Q: What does r²SCAN give for monoclinic Ba₃Sr₂Si₂N₆ (space group C2/c)?
A: The valence-band separation Ev1 − Ev2 is 0.00 eV.

Q: What does r²SCAN give for triclinic Cs₃TmF₆ (space group P-1)?
A: The valence-band separation Ev1 − Ev2 is 0.01 eV.

Q: What does r2SCAN+U+rVV10 give for monoclinic Fe₂SbCl₈ (space group C2/m)?
A: The effective mass of electrons is 4.30 m0.

Task: estimate the r2SCAN+rVV10 result for Zn2TeSe (space group Cm).
Answer: shear modulus 27.3 GPa, Young's modulus 70.9 GPa, Poisson's ratio ν 0.30, density 5.57 g/cm^3, bulk modulus 59.2 GPa and universal anisotropy index A^U 0.79

Task: estimate the r²SCAN result for tetragonal VAgSb (space group P4/nmm).
Answer: mean atoms-in-molecules (AIM) charge on V 0.46 e, mean atoms-in-molecules (AIM) charge on Ag -0.01 e and mean atoms-in-molecules (AIM) charge on Sb -0.45 e

Q: What does r²SCAN give for LaPO4 (space group Pnma)?
A: The electron effective mass me* along the b direction is 9.0 m0, the c-axis electron effective mass is 11 m0 and the electron mass parallel to the a-axis is 36 m0.

Task: estimate the r2SCAN+rVV10 result for monoclinic Na₂USn₂S₆ (space group C2/m).
Answer: calculated Eg 0.6 eV

Q: What does r²SCAN give for Sc4BiSe2 (space group Cmcm)?
A: The calculated Eg is 0.0 eV.

Q: What does r²SCAN give for orthorhombic Sr₃Ir₂Ga₂ (space group Pbcm)?
A: The E_f is -0.5 eV per atom.

Task: estimate the r²SCAN result for Mg3TiO2(BO3)2 (space group Pmc21).
Answer: rate of change of the band gap with pressure -3.3 meV/GPa, calculated slope of Eg versus the natural logarithm of volume 0.48 eV, calculated derivative of the smallest direct gap with respect to ln V 0.61 eV and bulk modulus 147 GPa

Q: What does r²SCAN give for tetragonal V₂Pt₉Al (space group P4/mmm)?
A: The ρ × λ (worst axis) is 29.4 ×10⁻¹⁶ Ω m².

Task: estimate the r²SCAN result for tetragonal SrLaSn₆ (space group P4/mmm).
Answer: Sr 4d projected DOS at the Fermi level (states/eV per Sr atom) 0.24, La 5d projected DOS at the Fermi level (states/eV per La atom) 0.45, La 4f projected DOS at the Fermi level (states/eV per La atom) 0.20, Sn 5s projected DOS at the Fermi level (states/eV per Sn atom) 0.069 and Sn 5p projected DOS at the Fermi level (states/eV per Sn atom) 0.41